Crystal	Space group	System	Method	Remark	Near-Fermi-level density of states (DOS, window half-width ≈ 0.2 eV) [states/eV per atom]
Ca₈SrBa(110) surface	No. 83	18.6 Å thick	DFT-LDA	-	1.168
rhombohedral Sb	-	-	PBE+D3(BJ)	doubtful	0.075
Al₂Ti₄CN(101̄0) surface	No. 164	5.2 Å thick	DFT-LDA	-	0.825
NbSSe	No. 186	2D slab, 4 ML	DFT-LDA	-	0.906